| compound | space group | case | method | remark | result |
|---|---|---|---|---|---|
| SnNiCu | P4/nmm | - | SCAN | doubtful: it includes the strain energy of another functional's geometry | E_f -0.06 eV per atom |
| CrRh | Pmma | at 6 GPa | r2SCAN | - | a-axis length 4.130 angstrom; unit-cell parameter b 2.622 angstrom; cell parameter along the c axis 4.547 angstrom; density 10.45 g/cm³; nearest-neighbor distance averaged over all atoms 2.537 angstrom; shortest bond length from Cr to its first coordination sphere 2.531 angstrom |
| CoSn2 | I4/mcm | - | LDA | - | density of electronic states g(E) within roughly 0.2 eV on either side of the Fermi level 0.514 states/eV per atom |
| HfRb2Cl2I4 | C2/m | - | MS0 | - | calculated energy gap 2.70 eV |